According to r²SCAN+D3(BJ), trigonal Sn₃SSe₅ (P31m, trigonal) has an electron effective mass of 0.35 m_e. At the LDA level, a 2D form of monoclinic SnPtS₂Se₂ (C2/m, monoclinic) (2-layer-thick film) shows an electron effective mass of 0.51 m_e. At the r²SCAN level, InAl2GaO6 (R3) shows an electron effective mass of 0.32 m_e. According to PW91, orthorhombic K₂AgBi (Cmcm, orthorhombic) has an electron effective mass of 0.16 m_e. According to revPBE, tetragonal Hf₂ZrSnO₈ (I4̄2m, tetragonal) has an electron effective mass of 0.93 m_e. According to GGA-PBEsol, HfZrSn2O8 (Pmm2) has an electron effective mass of 0.88 m_e. According to r²SCAN, a 2D form of MoSeTe has an electron effective mass of 0.55 m_e. According to GGA-PBEsol, monoclinic Na₂LiSc₃N₃Cl₃ (Cm, monoclinic) (remark: doubtful) has an electron effective mass of 1.00 m_e. According to LDA, orthorhombic Cd₃Se₂S (Cmc2₁, orthorhombic) has an electron effective mass of 0.08 m_e. According to PW91, triclinic PdPtSe₄O₁₀ (P1̄, triclinic) has an electron effective mass of 2.28 m_e. At the GLLB-SC level, a 2D form of monoclinic ordered Mg₀.₅Zn₀.₅Cl₂ (P2/m, monoclinic) (2-layer-thick film) (remark: doubtful) shows an electron effective mass of 0.53 m_e. At the GGA-PBE level, Ag2GeS3 (Cmc21) shows an electron effective mass of 0.11 m_e. At the GGA-PBE level, monoclinic ordered Ge₁.₅SnSi₀.₅N₄ (C2, monoclinic) shows an electron effective mass of 0.18 m_e. At the LDA level, a 2D form of rhombohedral MoS₂ (4-layer-thick film) shows an electron effective mass of 0.72 m_e. According to r²SCAN+D3(BJ), monoclinic NaLiCO₃ (C2/m, monoclinic) has an electron effective mass of 0.68 m_e. According to GGA-PBE, monoclinic K₆Cl₅Br (P2/m, monoclinic) has an electron effective mass of 0.44 m_e. At the GGA-PBEsol level, tetragonal Al₂ClF₅ (I4/mmm, tetragonal) shows an electron effective mass of 0.48 m_e. According to r²SCAN, orthorhombic ordered Sc₀.₂₅Al₀.₅In₀.₂₅N (Pmmm, orthorhombic) (remark: doubtful) has an electron effective mass of 0.34 m_e. According to r²SCAN+D3(BJ), a 2D form of hexagonal ordered In₀.₅Ga₀.₅S (P6₃mc, hexagonal) (4-layer-thick film) has an electron effective mass of 0.23 m_e. At the GGA-PBE level, ScAlO3 (R3c) (remark: doubtful) shows an electron effective mass of 2.80 m_e. According to LDA, CsRbTl2Bi4O8 (C2) (remark: doubtful: it relaxed to a cell whose proportions differ from the given one's by over 8%) has an electron effective mass of 0.70 m_e. According to PBE+D3(BJ), In2SeS (P63mc) has an electron effective mass of 0.11 m_e. At the PBE+D3(BJ) level, Hg2Zn3S4Se (R3m) shows an electron effective mass of 0.08 m_e. At the GGA-PBE level, cubic Cs₂CaHgF₆ (Fm3̄m, cubic) shows an electron effective mass of 0.72 m_e.